compound  space group  method  electronic DOS at the Fermi energy [per eV per atom]
CScSi2Y3  Immm  r2SCAN  0.070